| formula | case | theory | remark | electronic energy of the transition state relative to the separated reactants (Ge-O forms, H-O forms, Ge-H breaks, O-O breaks and 3 H transfers) [kJ/mol] |
|---|---|---|---|---|
| GeH(GeH3)2-H + H2O2 reaction (Ge–H oxidation, aqueous, Ge cluster model) | extra explicit H2O: 2, etchant: 1 mol/L, mechanism: one-step oxidation | ωB97M-V/SMD//B3LYP-D4 | this method missed its lab check; probably too high, as this functional overestimates saddles with a long O-O bond | 120.5 |